[LAK on r2SCAN geometries] amorphous Ga-Zn oxide (Ga:Zn = 1:2), O atom (bonded to 1 Ga and 2 Zn at 1.81 to 1.90 Å) (the lower in coupling of 2 such), defect-free, quenched sample 7 (remark: such values missed their lab check; a learned potential made the glass): ¹⁷O quadrupolar coupling constant C_Q = 4.49 MHz
[r2SCAN-D4//ωB97X-D3(BJ)] Ir(CH2CHCH2)(CO)3 + N2O → IrO(CH2CHCH2)(CO)3 + N2 (O transfer, gas phase) (remark: the same calculation in ωB97M-V missed its lab check on activation energies; a far lower saddle may exist): TS enthalpy at 298 K relative to separated reactants (singlet pathway, step 1 of 2) = 174.9 kJ/mol
[rev-vdW-DF2] single Y adatom on θ-TaN(0001) carrying a complete NH layer on the next N sites (remark: it has partly or wholly broken a bond of the surface; an idealized termination): nearest-neighbor H distance at the lowest-energy site = 2.09 Å, adsorption height at the most stable site, measured from the clean surface's topmost atom = 0.49 Å, Bader charge at the most stable site = 1.92 e, adatom local spin magnetic moment, magnitude, by Hirshfeld analysis at the energetically most favorable site = 0.00 Bohr magnetons
[r2SCAN meta-GGA] MoC (molybdenum carbide) in #187, indium hopping between interstitial positions: Bader charge of In in the lowest-energy configuration = 0.24 e, magnetic moment of the indium atom in the minimum-energy configuration = 0 Bohr magnetons, ΔV_rel (ground state) = 22.5 Å³, d_min(In-C) in the lowest-energy configuration = 2.10 Å, d_min(In-Mo) in the lowest-energy configuration = 2.34 Å
[r2SCAN+rVV10] Fe/Ta(100) (single adatom) (remark: functionals disagree on its spin): nearest-neighbor Ta distance at the lowest-energy site = 2.55 Å, adsorption height at the most stable site, measured from the clean surface's topmost atom = 1.41 Å, Bader charge at the most stable site = -0.70 e, adatom local spin magnetic moment, magnitude, by Hirshfeld analysis at the energetically most favorable site = 2.37 Bohr magnetons
[r2SCAN on HSE06 geometries] zircon-type HfSiO4, point defect Ni(Hf), charge 0, spin 1, about C1 symmetry, nucleus: O with 1 Si at 1.61 Å, 1 Ni at 2.04 Å and 1 Hf at 2.21 Å, 2.04 Å from the atom with the most spin: CQ(¹⁷O) = 3.20 MHz, atomic spin population (Voronoi partitioning) = 0.036 electrons
[r2SCAN on HSE06 geometries] wurtzite AlN, point defect Sb(N), charge +2, spin 1, about Cs symmetry, nucleus: Al with 3 N at 1.83 to 1.86 Å and 1 Sb at 2.48 Å, 2.48 Å from the atom with the most spin, mean of 2 alike: aluminum-27 nuclear quadrupole coupling eQV_zz/h = 16.0 MHz, atomic spin population (Voronoi partitioning) = 0.094 electrons
[ωB97M-V/SMD//B3LYP-D4 with no outer waters] aqueous conversion of [InBr2(H2O)4]⁺ (octahedral, singlet) to [InBr2(H2O)5]⁺ (pentagonal bipyramidal, singlet), balancing H2O in the liquid state (remark: not checked against measurements): standard Gibbs free energy change at 25 °C = 24.2 kJ/mol
[r2SCAN with semicore states] amorphous In-Ga-O with In:Ga = 1:2, O atom (bonded to 3 In at 2.03 to 2.14 Å), pristine, quenched model 7 (remark: such values missed their lab check; a learned potential made the glass): ¹⁷O quadrupolar coupling constant C_Q = 4.59 MHz
[HSE06 on r2SCAN geometries] amorphous Ga-Zn oxide (Ga:Zn = 1:5), Zn atom (bonded to 5 O; 3.24 Å from the defect) at interstitial H (charge -1; as a hydroxyl; nearest metals Zn at 2.4 Å, Zn at 2.6 Å, Zn at 2.7 Å, Zn at 2.7 Å and Zn at 2.7 Å) (remark: such values missed their lab check; a learned potential made the glass; metals trap two of the electrons, and in HSE06 such forms are almost never as stable as charge +1; includes a lasting rearrangement of the glass): ⁶⁷Zn C_Q = -22.5 MHz
[r2SCAN ΔSCF on r2SCAN+rVV10 geometries] bare zinc-blende ZnS(110), surface Zn atom (bonded to 3 S, and to O of the adsorbate; 0.3 Å below the adsorbate-free surface's top heavy atom) beside intact adsorbed acetic acid, surface concentration Γ = 0.82 nm⁻² (remark: its lab check passed, but had no case like this): binding energy offset of the zinc 2p3/2 photoemission peak from the substrate's own peak = -0.21 eV, initial-state contribution to the Zn 2p3/2 core-level shift relative to the substrate peak = -0.60 eV, screening component of the substrate-referenced zinc 2p3/2 binding-energy shift = 0.39 eV
[HISS] a Ge dangling bond (backed by two Ge and one O) near the interface of GeO2 on Ge(001), 0.9 Å into the Ge from interface 1, total charge 0, reaction: among the atoms of Ge-Cl + H2O, a step that breaks Ge-Cl and O-H and forms Ge-O, Ge-Cl, Ge-O and O-H (remark: one path at one site in one model; may include a change elsewhere in the stack; not checked against measurements): ΔEIS relative to a lone neutral passivated DB and H2O gas = -0.10 eV, energy of the final state with respect to the neutral passivated site alone and a free H2O molecule = -0.08 eV